L10 TiAl by revTPSS → volume 15.9 Å³ per atom
Ta2NbC3 (space group Immm, No. 71) by PBE → energy of formation -0.64 eV per atom
Tl2PbO3 (space group Cmcm, No. 63) by PBEsol → energy of formation -0.66 eV per atom
BeZnO2 (space group I-42d, No. 122) by PBE0@PBE → calculated band gap 5.17 eV
CuCd2GaTe4 (space group Cm, No. 8) by PBE → volume 32.0 Å³ per atom
Na6InAuS4 (space group R-3, No. 148) by PBEsol → density 3.248 g/cm³, mean distance to the nearest neighbour 2.608 Å, lattice constant a 7.512 Å, lattice constant c 18.14 Å, mean distance from the Na site to its 6 nearest neighbours 2.989 Å
GaNbTe2 (space group P-3m1) by PET-OMAD-S (machine-learned potential) → energy of formation -0.20 eV per atom
WMoO6 (space group P4mm, No. 99) by LDA → volume 13.6 Å³ per atom
ZnHgSeTe (space group P3m1) by Stillinger-Weber (force field) → bulk modulus 53 GPa
RuRhAl2 (space group Pm, No. 6) by SevenNet-l3i5 (machine-learned potential) → energy of formation -0.94 eV per atom
PbCdSeTe (space group R3m, No. 160) by PBEsol (remark: doubtful: the gap is so narrow that the bands may be crossed or inverted) → calculated band gap 0.08 eV
YCoGa5 (space group P4/mmm, No. 123), pressurized to 1.5 GPa by PBE → volume 17.2 Å³ per atom
RhCo11 (space group Pmm2, No. 25), +4.5% isotropic strain within the (100) plane by PBEsol → density of states within about 0.4 eV of the Fermi level 1.123 states/eV per atom, spin polarisation near the Fermi level -53.51 %, largest spin moment on one atom 1.709 μB, energy relative to the unstrained cell 54.71 meV/atom, mean in-plane stress, positive in tension 17.32 GPa
orthorhombic NiGe by SevenNet-l3i5 (machine-learned potential) → energy of formation -0.32 eV per atom
Cd4Se3Te (space group Cm, No. 8), applied [010]–[100] shear of +3.38% by PET-OMAD-S (machine-learned potential) → energy relative to the unstrained cell 1.069 meV/atom, shear stress 0.344 GPa
RuCo3Si4 (space group R3, No. 146), +2% biaxial strain parallel to (0001), zero out-of-plane strain by r²SCAN+rVV10 → density of states within about 0.2 eV of the Fermi level 0.448 states/eV per atom, spin polarisation near the Fermi level -36.27 %, largest spin moment on one atom 0.828 μB